DFT results

Task: estimate the harmonic transition-state theory on r2SCAN+rVV10//rev-vdW-DF2 result for loss of one I atom from adsorbed WI₄ to the surface, forming WI₃* and I*, on Si-terminated WSi₂(112) in the tetragonal phase (remark: the same calculation in rev-vdW-DF2 missed its lab check on barriers; the surface itself rearranges).
Answer: base-10 logarithm of the forward reaction rate constant in s⁻¹ at 200 °C 11.6, base-10 logarithm of the forward reaction rate constant in s⁻¹ at 300 °C 11.7, base-10 logarithm of the forward reaction rate constant in s⁻¹ at 400 °C 11.8 and log10 of the reverse rate constant in s⁻¹ at 300 °C, per site at unit coverages -5.9

Q: What does r2SCAN+rVV10 give for SnMe(NMe2)3 adsorbed on hydroxylated α-Al2O3(0001), with 15.3 bridging OH per nm² (coverage 0.73 per nm², intact)?
A: The E_def(surface) is 0.16 eV, the E(adsorbate in adsorbed geometry) − E(relaxed free adsorbate) is 0.26 eV, the ΔE_int of the deformed adsorbate and slab is -1.53 eV and the non-local van der Waals contribution to the adsorption energy is -0.65 eV.

Q: What does rev-vdW-DF2 give for Mo(NH₃)Cl₃* → Mo(HCl)(NH₂)Cl₂* on the Mo/N-terminated β-Mo₂N(001) surface (remark: this method missed its lab check; the surface itself rearranges; the barrier may be far too high, as the path may not begin at the reactant's lowest pose; only an estimate, as no saddle converged)?
A: The energy barrier for the surface reaction from the adsorbed initial state is 1.67 eV.

Q: What does LAK on r2SCAN geometries give for an H atom (neighbours Ga at 1.64 Å (which has 3 O), Zn at 1.86 Å (4 O); nearest O at 2.81 and 2.87 Å) at an O vacancy holding one H (charge +1; as H on metal; the missing O was bonded to 1 In, 1 Ga and 1 Zn; nearest metals Ga at 1.7 Å, Zn at 1.9 Å, In at 2.9 Å, Zn at 3.5 Å and Ga at 3.5 Å) in amorphous In-Ga-Zn oxide (In:Ga:Zn = 1:2:1) (remark: such values missed their lab check, which had only other elements; a learned potential made the glass; includes a lasting rearrangement of the glass)?
A: The C_Q(²H) is 0.084 MHz and the electric field gradient asymmetry parameter is 0.03.

Task: estimate the r2SCAN+rVV10//rev-vdW-DF2 result for C₆H₆/W(110) (periodic surface cell of 1.78 square nanometres) (remark: not checked against measurements).
Answer: mean adsorption energy (per adsorbate, negative for favorable adsorption) at a surface density of 0.6 nm⁻² -2.95 eV, mean adsorption energy (per adsorbate, negative for favorable adsorption) at a surface density of 1.1 nm⁻² -2.92 eV, mean adsorption energy (per adsorbate, negative for favorable adsorption) at a surface density of 1.7 nm⁻² -2.86 eV, mean adsorption energy (per adsorbate, negative for favorable adsorption) at a surface density of 2.2 nm⁻² -2.82 eV and mean adsorption energy (per adsorbate, negative for favorable adsorption) at a surface density of 2.8 nm⁻² -2.33 eV

Task: estimate the DFT (LDA) result for tetragonal (P42/nmc) Hf0.5Zr0.5O2 with Dy on 6.25% of the cation sites and compensating vacancies on 1.56% of the O sites (stress-free, one quasi-random Hf15Zr15Dy2O63 cell) (remark: the same calculation in r2SCAN+rVV10 missed its lab check).
Answer: energy above the polar orthorhombic phase (Pca2_1) 1.5 meV per formula unit

Q: What does scalar-relativistic r2SCAN give for an isolated pair of neutral H and Nb atoms (lowest electronic state found, classical scattering by the repulsive part of the potential, Nb striking H at rest, by laboratory energy) (remark: not checked against measurements)?
A: The elastic stopping cross section at 9317 eV is 217 eV Å², the elastic stopping cross section at 27951 eV is 301 eV Å², the elastic stopping cross section at 93169 eV is 333 eV Å² and the elastic stopping cross section at 279507 eV is 315 eV Å².

Q: What does r2SCAN+rVV10 give for an m-Hf₀.₅Zr₀.₅O₂ (1̄11) slab in vacuum (P21/c, 5 cation layers) (ordering: alternating Hf/Zr planes, added O (as peroxide): 4 per face per cell, cell area: 44 Å²) (remark: not checked against measurements)?
A: The mean bond length of peroxide O bound to 2 cations (at the face with the higher vacuum level) is 2.15 Å, the mean Bader charge of peroxide O bound to 2 cations (at the face with the higher vacuum level) is -0.66 e, the mean bond length of peroxide O bound to 3 cations (at the face with the higher vacuum level) is 2.22 Å and the mean Bader charge of peroxide O bound to 3 cations (at the face with the higher vacuum level) is -0.74 e.

Task: estimate the LAK ΔSCF on r2SCAN geometries result for a metal with a share of the trapped electrons at interstitial H (charge -1; with two electrons trapped on metals) in amorphous-phase Ga₂O₃ (remark: not checked against measurements; a learned potential made the glass; most sites include a lasting rearrangement of the glass; most sites are probably less stable than at charge +1).
Answer: 1-sigma scatter of the Ga 2p core-electron binding energy shift (ΔCEBE) across 29 sites where the atom concerned is gallium 0.28 eV

Task: estimate the rev-vdW-DF2//r2SCAN+rVV10 result for Ru(EtCp)2 adsorbed on amorphous InGaZnO4 with 6.9 OH per nm² (0.86 intact molecules per nm²) (remark: not checked against measurements; one small patch, and a learned potential made the glass; the surface is metastable, as it has a lower form).
Answer: binding energy to the surface (negative if bound) -1.08 eV

Q: What does r2SCAN on r2SCAN+rVV10 geometries give for a free-standing (100) slab of cubic (Fm-3m) ZrO₂ with 5 cation layers (adsorbates: none, symmetry: constrained) (remark: not checked against measurements; keeps its phase only while its symmetry is held)?
A: The surface energy (mean of both faces) is 1.75 J/m², the total energy relative to the bulk m-phase (P21/c) is 732.9 meV per cation and the abs. face-to-face vacuum-level offset is 0.00 eV.

Task: estimate the scalar-relativistic r2SCAN result for an isolated pair of neutral H and Ru atoms (lowest electronic state found, spin-unrestricted).
Answer: ⟨S^2⟩ at 0.05 Å separation 3.75, ⟨S^2⟩ at 0.07 Å separation 3.75, ⟨S^2⟩ at 0.1 Å separation 3.75, ⟨S^2⟩ at 0.125 Å separation 3.75, ⟨S^2⟩ at 0.15 Å separation 3.75 and ⟨S^2⟩ at 0.2 Å separation 3.75

Q: What does harmonic transition-state theory on RPBE//rev-vdW-DF2 give for CH₃CC(a) → CH₂CC(a) + H(a) on Al₃Sc(111)-Al/Sc?
A: The base-10 logarithm of the forward reaction rate constant in s⁻¹ at 200 °C is 5.2, the base-10 logarithm of the forward reaction rate constant in s⁻¹ at 300 °C is 6.6, the base-10 logarithm of the forward reaction rate constant in s⁻¹ at 400 °C is 7.7 and the log10 of the reverse rate constant in s⁻¹ at 300 °C, per site at unit coverages is 8.0.

Task: estimate the r2SCAN-D4/SMD//B3LYP-D4 result for the combined attack of HF and H₃O⁺ on a Si(OSiH₃)₃-OH cluster representing SiO₂ with Si–O bond rupture in aqueous medium (3 more waters included explicitly, 1 mol dm⁻³ etchant with its components already associated, proceeds associatively) (remark: this method missed its lab check; the change with temperature is unreliable).
Answer: base-10 logarithm of the per-bond Eyring rate in s⁻¹ at 80 °C and a pre-associated etchant concentration of 1 mol L⁻¹ 1.1

Task: estimate the HSE06 on r2SCAN geometries result for a Zn atom (bonded to 4 O; 2.46 Å from the defect) at interstitial H (charge -1; as H on metal; nearest metals Zn at 1.6 Å, Zn at 2.0 Å, Zn at 2.5 Å, Zn at 2.7 Å and Zn at 3.1 Å) in amorphous In-Ga-Zn oxide (In:Ga:Zn = 1:1:4) (remark: such values missed their lab check; a learned potential made the glass; usually not the lowest form at this charge).
Answer: ⁶⁷Zn quadrupole coupling C_Q (eQV_zz/h) 13.7 MHz

Task: estimate the detailed balance with unit sticking on optB88-vdW//rev-vdW-DF2 result for Al(CH3CH(CH2)CH3)2(EtCp) adsorbed on Al/Ir-terminated IrAl(110) (remark: the same calculation in rev-vdW-DF2 missed its lab check on binding energies).
Answer: log10(k_des/s⁻¹) at 200 °C -11.5, log10(k_des/s⁻¹) at 300 °C -5.7 and log10(k_des/s⁻¹) at 400 °C -1.7

Q: What does optB88-vdW//rev-vdW-DF2 give for the reaction HCN* → CH* + N* on Si-terminated hexagonal MoSi2(10-11) (remark: not checked against measurements)?
A: The reaction energy for separately adsorbed reactants and products is 0.16 eV.

Task: estimate the rev-vdW-DF2 result for a bilayer of MoSSe (Se-Mo-S from the bottom) on MoSSe (S-Mo-Se from the bottom) in AbA CbC stacking (sites labeled bottom to top, uppercase for anions and lowercase for cations) (remark: not checked against measurements).
Answer: VBM energy with the top-side vacuum level set to zero -6.111 eV and CB edge position vs. top vacuum level -4.760 eV

Q: What does r2SCAN+rVV10 give for a 2-atom Sn cluster on bare GaN(10-10) (lowest form found, unreacted with the surface) (remark: this method missed its lab check)?
A: The cluster binding energy per atom vs. separated adatoms on the surface (positive = bound) is 0.34 eV, the adatom detachment energy (one atom, final state an isolated adatom) is 0.68 eV and the average energy per atom needed to remove all atoms of the cluster from the surface to vacuum as free atoms is 3.18 eV.

Q: What does binary-encounter-Bethe (BEB) theory on Hartree-Fock orbitals with an ωB97M-V threshold give for gaseous Hf(NMe2)(OMe) (name: (dimethylamido)(methoxo)hafnium) (remark: not checked against measurements; Hartree-Fock's electronic state may differ from DFT's)?
A: The rate coefficient for ionization by electron impact (Maxwell–Boltzmann distribution, k_BT_e = 2 eV) is 2.4e-15 m³/s, the rate coefficient for ionization by electron impact (Maxwell–Boltzmann distribution, k_BT_e = 3 eV) is 1e-14 m³/s, the rate coefficient for ionization by electron impact (Maxwell–Boltzmann distribution, k_BT_e = 5 eV) is 3.9e-14 m³/s and the rate coefficient for ionization by electron impact (Maxwell–Boltzmann distribution, k_BT_e = 10 eV) is 1.5e-13 m³/s.

Task: estimate the detailed balance with unit sticking on RPBE//rev-vdW-DF2 result for Si/Ti-terminated Ti₅Si₃(0001) with adsorbed HCl (remark: the same calculation in rev-vdW-DF2 missed its lab check on binding energies; the program warned about an electronic state).
Answer: log10(k_des/s⁻¹) at 200 °C 13.9, log10(k_des/s⁻¹) at 300 °C 13.9 and log10(k_des/s⁻¹) at 400 °C 13.9

Q: What does dielectric-dependent range-separated hybrid r2SCAN give for Al on Mo's site in free-standing monolayer 2H-MoS2 (remark: such values missed their lab check)?
A: The (0/+1) thermodynamic transition level above the valence band edge is 0.33 eV, the (0/+1) thermodynamic transition level below the conduction band edge is 2.42 eV, the (+1/0) charge transition level relative to the vacuum level is -6.32 eV, the (−1/0) thermodynamic transition level above the valence band edge is 1.55 eV, the (−1/0) thermodynamic transition level below the conduction band edge is 1.20 eV and the (0/-1) charge transition level relative to the vacuum level is -5.11 eV.

Task: estimate the RPBE//rev-vdW-DF2 result for CH₃CH₂CH₂CH₃(a) → CH₃CH₂CH₂CH₂(a) + H(a) on TiN(100)-N/Ti (remark: the reactant is unbound in this method, so this means little).
Answer: energy barrier for the surface reaction from the adsorbed initial state 1.73 eV

Task: estimate the ωB97M-V//ωB97X-D3(BJ) result for the gas-phase DI channel e⁻ + AsHCl₂ → 2e⁻ + AsCl₂⁺ + H (remark: not checked against measurements).
Answer: 0 K thermochemical limit for the reaction 11.34 eV